First-principles data

Within r²SCAN+rVV10, AgSbH2F8 (P-1) is found to have a 4d orbital population per Ag atom (occupied states) of 10, an occupied Ag 4d band centre relative to the VBM of -0.49 eV, a 5s orbital population per Sb atom (occupied states) of 0.6, an occupied Sb 5s band centre relative to the VBM of -9.32 eV, a 5p orbital population per Sb atom (occupied states) of 0.8 and an occupied Sb 5p band centre relative to the VBM of -6.07 eV.
Within DFT-r2SCAN, Ti2Mn (Cmcm) is found to have a 3d orbital population per Ti atom (occupied states) of 3.0, an occupied Ti 3d band center relative to the Fermi level of -1.54 eV, a 3d orbital population per Mn atom (occupied states) of 6.0 and an occupied Mn 3d band center relative to the Fermi level of -1.48 eV.
Within r²SCAN+rVV10, ZnRe2O8·4H2O (P-1) is found to have a 1s orbital population per H atom (occupied states) of 0.3 and an occupied H 1s band centre relative to the VBM of -6.61 eV.
CsAg2AuS2 (C2/m) was studied in r²SCAN+rVV10, where its 5p orbital population per Cs atom (occupied states) equals 6.0, its occupied Cs 5p band centre relative to the VBM equals -8.37 eV, its 4d orbital population per Ag atom (occupied states) equals 9.8, its occupied Ag 4d band centre relative to the VBM equals -3.95 eV, its 5d orbital population per Au atom (occupied states) equals 9.6 and its occupied Au 5d band centre relative to the VBM equals -3.64 eV.
La2Ni3GaSn4 (P-4m2) was studied in DFT-r2SCAN, where its 4s orbital population per Ga atom (occupied states) equals 1.1, its occupied Ga 4s band center relative to the Fermi level equals -7.24 eV, its 4p orbital population per Ga atom (occupied states) equals 2.2, its occupied Ga 4p band center relative to the Fermi level equals -3.95 eV, its 5s orbital population per Sn atom (occupied states) equals 1.3 and its occupied Sn 5s band center relative to the Fermi level equals -7.84 eV.
Within DFT-r2SCAN, HfZrCo2Sb2 (Pm) is found to have a 5s orbital population per Sb atom (occupied states) of 1.5, an occupied Sb 5s band centre relative to the VBM of -9.90 eV, a 5p orbital population per Sb atom (occupied states) of 3.6 and an occupied Sb 5p band centre relative to the VBM of -3.38 eV.
Within DFT-r2SCAN, K2InNpO6 (Fm-3m) is found to have a 3p orbital population per K atom (occupied states) of 6.0, an occupied K 3p band centre relative to the VBM of -11.42 eV, a 5s orbital population per In atom (occupied states) of 0.6, an occupied In 5s band centre relative to the VBM of -5.31 eV, a 5p orbital population per In atom (occupied states) of 0.7 and an occupied In 5p band centre relative to the VBM of -3.27 eV.
LaIrPdSn2 (P4/nmm) was studied in DFT-r2SCAN, where its 4d orbital population per Pd atom (occupied states) equals 9.3, its occupied Pd 4d band center relative to the Fermi level equals -3.17 eV, its 5s orbital population per Sn atom (occupied states) equals 1.3, its occupied Sn 5s band center relative to the Fermi level equals -7.81 eV, its 5p orbital population per Sn atom (occupied states) equals 2.7 and its occupied Sn 5p band center relative to the Fermi level equals -3.07 eV.